DFT results

amorphous InGaZnO4 with 6.9 OH per nm², band of the O-H stretch of hydrogen-bonded OH bonded to Ga and In (one mode per cell) at the reacting site after the step O-H* + O-MoO2Cl* → (O)2MoO2* + HCl (earlier: MoO2Cl2 binds at O-H and loses Cl as HCl), 1.2 nm² cell
functional: DFT-PBEsol
remark: one small patch, and a learned potential made the glass; the product may have lower forms
average length of the stretching bonds: 1.004 Å

α-cristobalite SiO2(101) with 4.9 single silanols per nm², band of the Si-O stretch of OH bonded to Si (mixed with the motion of the slab's own bonds; the lower in wavenumber of 2 such; 2 modes per cell) at the reacting site after the step O-H* + SiMe3(OMe) → O-SiMe2(OMe)* + CH4, 1.6 nm² cell
functional: rev-vdW-DF2
remark: the product may have lower forms
average length of the stretching bonds: 1.637 Å

β-Si₃N₄(0001) with surface densities of 6.0 nm⁻² for NH₂ and 6.0 nm⁻² for NH, band of the free N-H stretch of hydrogen-bonded NH2 bonded to Si (the lower in wavenumber of 2 such; one mode per cell) at the reacting site before the step N-H* + N-Hf(NH2)3* → (N)2Hf(NH2)2* + NH3 (earlier: HfCl4 binds at N-H and loses Cl as HCl, then NH3 replaces the grafted group's Cl with NH2, releasing HCl (three times)), slab model with a cell area of 1.5 nm²
functional: r2SCAN+rVV10
average length of the stretching bonds: 1.015 Å
longitudinal Cartesian force constant between the bonded atoms: 40.7 eV/Å²

adsorbate-free Ru(0001), band of the O-C stretch of CH bonded to two C and O (mixed with the C-C stretch of CH3 bonded to C; rock of CH3 bonded to C; one mode per cell) at the reacting site after the step AlMe2(OiPr) → AlMe(OiPr)* + Me*, slab model with a cell area of 1.0 nm²
functional: DFT-PBEsol
remark: the product may have lower forms
average length of the stretching bonds: 1.437 Å

otherwise H-passivated (110) surface of Si, band of the antisymmetric B-Cl stretch of Cl bonded to B (one mode per cell) at the reacting site after the step BCl3(g) → BCl2* + Cl* (at two bonded surface atoms (bare Si and bare Si)), slab model with a cell area of 1.3 nm²
functional: rev-vdW-DF2
remark: the product may have lower forms
average length of the stretching bonds: 1.754 Å